compound	system	theory	remark	result
α-cristobalite SiO2(101) with 4.9 single silanols per nm²	C atom (in C12H31AlN3; bonded to 2 H, N and C; C-N 1.45 Å, C-C 1.53 Å; one of 4 alike) of reacted Al(NEt2)3 (turned into C12H31AlN3 (with H from the slab, on O)), coverage 0.61 per nm²	PBEsol ΔSCF on r²SCAN+rVV10 geometries	not checked against measurements; other products may be lower	core-level C 1s binding-energy shift (relative to C bonded to 2 H, N and C in gaseous Al(NEt2)3) 0.05 eV
reaction Ti(C₆H₆)₂* → Ti(C₆H₆)* + C₆H₆* on Si-terminated C54-TiSi₂(111) precovered with 3.9 N(CH₃)₂ per nm²	in-plane cell area 1.82 nm²	harmonic transition-state theory on optB88-vdW//rev-vdW-DF2	the same calculation in rev-vdW-DF2 missed its lab check on clean surfaces' barriers; the barrier may be too high, as the path starts above the reactants' lowest state; the layer rearranges into a higher form than its reference, and a lower one may exist; the search may have missed a lower arrangement of the layer; DFT didn't follow the whole path; may be too fast, as any rise to the separated fragments isn't counted	log10 of the forward rate constant in s⁻¹ (200 °C) -9.5; log10 of the forward rate constant in s⁻¹ (300 °C) -5.9; log10 of the forward rate constant in s⁻¹ (400 °C) -3.4; log10 of the reaction probability per collision from the gas (300 °C, if the layer doesn't block it) -16.5